Simulation summary

* Si-substituted Hf0.5Zr0.5O2 with the tetragonal P42/nmc structure and an Si cation fraction of 6.25%, lattice-matched to the polar phase's (111) plane under +1% biaxial strain, own minimum-energy orientation, cation disorder from a single Hf15Zr15Si2O64 SQS: r²SCAN+rVV10 (remark: the tetragonal cell is distorted, and is tetragonal only on average) mean Bader charge of Si 3.31 e, mean Bader charge of Hf 2.73 e, mean Bader charge of Zr 2.70 e, mean Bader charge of O -1.38 e
* Si-doped monoclinic ZrO2 (P21/c) with 6.25% of cation sites substituted, lattice-matched to the polar phase's (001) plane under +3% biaxial strain, own minimum-energy orientation, cation disorder from a single Zr30Si2O64 SQS: r²SCAN+rVV10 mean Bader charge of Si 3.29 e, mean Bader charge of Zr 2.68 e, mean Bader charge of O -1.36 e
* HfO2 (Pca2₁) doped with Si at 6.25% of the cation sublattice, (001) film, in-plane biaxial strain -2%, a single quasi-random Hf30Si2O64 configuration: r²SCAN+rVV10 mean Bader charge of Si 3.29 e, mean Bader charge of Hf 2.73 e, mean Bader charge of O -1.38 e